First-principles data

Task: estimate the AM05 result for the Ti-Ag compound TiAg2 (space group #139) (remark: doubtful: it includes the strain energy of another functional's geometry).
Answer: total energy with respect to the P4/nmm structure 71.07 meV atom⁻¹

Task: estimate the TPSS result for zirconium tantalum silicide (ZrTaSi) (space group #139) (remark: doubtful: it includes the strain energy of another functional's geometry).
Answer: total energy with respect to the P4/nmm structure -5.73 meV atom⁻¹

Q: What does PET-MAD-S 1.6 (machine-learned potential) give for lanthanum fluorosulfide (space group #166)?
A: The total energy with respect to the P4/nmm structure is 112.7 meV atom⁻¹.

Q: What does HSE06 give for the Ta-Pd compound Ta2Pd (space group #69) (remark: doubtful: it includes the strain energy of another functional's geometry)?
A: The total energy with respect to the P4/nmm structure is 49.57 meV atom⁻¹.

Q: What does LDA give for LuSeF (space group #63) (remark: doubtful: it includes the strain energy of another functional's geometry)?
A: The total energy with respect to the P4/nmm structure is 13.24 meV atom⁻¹.

Q: What does vdW-DF-cx give for NbNiGe (space group I4/mmm) (remark: doubtful: it includes the strain energy of another functional's geometry)?
A: The total energy with respect to the P4/nmm structure is -0.12 meV atom⁻¹.